Calculated properties

| crystal | system | method | remark | result |
|---|---|---|---|---|
| 180° domain wall on (010) in ferroelectric orthorhombic Pca2_1 Hf₀.₅Zr₀.₅O₂ with N substituted for O at the wall | with the tetragonal pattern kept and the polar layers in register, cations ordered in planes that alternate along c, charge -1, defect at (0.25, 0.25, 0.25) of the non-polar parent's cell, 4-fold O site, one defect per 53 Å² of wall | r2SCAN on r2SCAN+rVV10 geometries | not checked against measurements; uncorrected for its images' field, which can attract the wall | E_bind (defect–wall, positive when attractive) 0.004 eV; defect energy offset between the two domains, magnitude 0.005 eV |
| Y in place of Hf at the 180° domain wall on (100) in polar orthorhombic (Pca21) Hf0.5Zr0.5O2 | with the tetragonal pattern kept and the polar layers in register, cations ordered in planes that alternate along c, charge -1, defect at (0, 0, 0) of the non-polar parent's cell, one defect per 51 Å² of wall | r2SCAN+rVV10 | not checked against measurements; the two domains differ here, though by symmetry they shouldn't; the fixed cell favours places midway through a step; uncorrected for its images' field, which can attract the wall | E_bind (defect–wall, positive when attractive) -0.040 eV |
| 180° domain wall on (101̄0) in wurtzite-type AlN containing a N vacancy | the zigzag inversion boundary IDB*, charge +3, one defect per 93 Å² of wall | r2SCAN+rVV10 | not checked against measurements; uncorrected for its images' field, which can attract the wall | E_bind (defect–wall, positive when attractive) 0.549 eV; defect energy offset between the two domains, magnitude 0.000 eV |
| silicon replacing aluminum paired with carbon replacing nitrogen at the 180-degree domain wall on (101̄0) in wurtzite AlN | the zigzag inversion boundary IDB*, charge 0, defect at (0.333, 0.667, 0) and (0.333, 0.667, -0.5) of the non-polar parent's cell, one defect per 93 Å² of wall | HSE06 on r2SCAN+rVV10 geometries | not checked against measurements | E_bind (defect–wall, positive when attractive) 0.125 eV; defect energy offset between the two domains, magnitude 0.742 eV |
| Zr in place of Hf at the 180° domain wall on (010) in polar orthorhombic (Pca21) HfO2 | with the tetragonal pattern reversed and the polar layers in register, which is locally Pbca, charge 0, defect at (0, 0, 0) of the non-polar parent's cell, one defect per 53 Å² of wall | HSE06 on r2SCAN+rVV10 geometries | not checked against measurements | E_bind (defect–wall, positive when attractive) 0.000 eV; defect energy offset between the two domains, magnitude 0.000 eV |
| substitutional Ca on the Pb site at the 180° domain wall lying in the (100) plane of tetragonal PbTiO₃ | with a and b clamped to SrTiO3, charge 0, defect at (0, 0, 0) of the non-polar parent's cell, one defect per 65 Å² of wall | r2SCAN+rVV10 | not checked against measurements | E_bind (defect–wall, positive when attractive) -0.002 eV; defect energy offset between the two domains, magnitude 0.001 eV |
| 180° domain wall on (100) in ferroelectric orthorhombic Pca2_1 HfO₂ with Al substituted for Hf at the wall | with the tetragonal pattern kept and the polar layers in register, charge -1, defect at (0, 0, 0) of the non-polar parent's cell, one defect per 51 Å² of wall | HSE06 on r2SCAN+rVV10 geometries | not checked against measurements; the fixed cell favours places midway through a step; uncorrected for its images' field, which can attract the wall | E_bind (defect–wall, positive when attractive) 0.052 eV |
| substitutional Ga on the Zn site at the 180° domain wall lying in the (112̄0) plane of wurtzite ZnO | the armchair inversion boundary, charge +1, one defect per 116 Å² of wall | HSE06 on r2SCAN+rVV10 geometries | not checked against measurements; uncorrected for its images' field, which can attract the wall | E_bind (defect–wall, positive when attractive) 0.030 eV; defect energy offset between the two domains, magnitude 0.004 eV |